Calculated properties

In3GaAlAs5 (R3m) | DFT-LDA | heat of formation: -0.3 eV per atom